rhombohedral GePTe₃ [R3̄], +3% (0001) biaxial strain, out-of-plane dimension fixed | DFT-LDA | total energy per atom referenced to zero strain 15.87 meV atom⁻¹ | half-trace of the in-plane stress tensor (compression negative) 2.859 GPa
monoclinic La₂AlPtGe₂ [Pc] | optB86b-vdW (remark: doubtful: it includes the strain energy of another functional's geometry) | E_f -0.91 eV per atom